First-principles data

Q: What does PBEsol give for a rutile TiO2 supercell (12 formula units) containing 1 oxygen vacancy and 2 Al substituting for Ti (one quasi-random supercell, fully relaxed lattice, P1 symmetry, parent rutile axes a ≤ b) (remark: not checked against measurements)?
A: The cell parameter a is 4.566 angstrom, the cell parameter along the b axis is 4.567 angstrom, the lattice constant c is 2.941 angstrom, the formula unit volume Vfu is 30.66 Å3 and the maximum deviation from 90° of the angles between lattice vectors is 1.3 degrees.

Q: What does r²SCAN+rVV10 give for rutile-phase TiO2 with 1 substitutional Ge on the Ti sublattice per 16-formula-unit supercell (stress-free, space group Fmmm, the ideal rutile cell's axes a ≤ b) (remark: not checked against measurements)?
A: The cell parameter a is 4.574 angstrom, the cell parameter along the b axis is 4.574 angstrom, the lattice constant c is 2.948 angstrom, the formula unit volume Vfu is 30.84 Å3 and the maximum deviation from 90° of the angles between lattice vectors is 0.1 degrees.

Task: estimate the PBEsol result for SrTiO3 in its perovskite form (P1 phase under (111) epitaxial strain of +1%, referred to pseudocubic axes a ≤ b ≤ c) (remark: not checked against measurements).
Answer: cell parameter a 3.908 angstrom, cell parameter along the b axis 3.912 angstrom, lattice constant c 3.912 angstrom, formula unit volume Vfu 59.79 Å3, average inter-octahedral bond angle at the shared anions 170.7 degrees and maximum deviation from 90° of the angles between lattice vectors 0.6 degrees

Task: estimate the r2SCAN result for Al3Ru2 (space group No. 139).
Answer: a-axis lattice constant 3.077 angstrom and lattice constant c 14.277 angstrom

Task: estimate the r2SCAN result for anion-doped polar o-ZrO2 with 6.25% of the anion sites occupied by N and 3.12% of the O sites vacant as charge compensation (no applied stress or strain, modeled with a Zr32O58N4 cell) (remark: not checked against measurements; the polar phase is strongly distorted; a more distorted form of the stress-free polar phase is lower).
Answer: unit-cell parameter a 5.237 angstrom, unit-cell edge b 5.095 angstrom and c 5.122 angstrom

Q: What does r²SCAN+rVV10 give for halite-type AlN with scandium replacing 37.5% of the host cations (relaxed lattice parameters and positions (zero stress), one Al30Sc18N48 SQS, no configurational averaging)?
A: The unit-cell parameter a is 4.233 angstrom.

Task: estimate the LDA result for a rutile-based superlattice of TiO2 and ZrO2 layered parallel to the (001) plane (7 and 1 cation planes in turn, stress-free, space group Pmna, the ideal rutile cell's axes a ≤ b) (remark: not checked against measurements; one mode may be slightly unstable).
Answer: cell parameter a 4.588 angstrom, cell parameter along the b axis 4.588 angstrom, lattice constant c 2.961 angstrom, formula unit volume Vfu 31.16 Å3 and maximum deviation from 90° of the angles between lattice vectors 0.5 degrees

Task: estimate the r²SCAN+rVV10 result for wurtzite GaN co-doped with Zn (12.5% of cation sites) and Zr (12.5% of cation sites) (relaxed lattice parameters and positions (zero stress), one Ga36Zn6Zr6N48 SQS, no configurational averaging) (remark: not checked against measurements).
Answer: unit-cell parameter a 3.248 angstrom and c 5.197 angstrom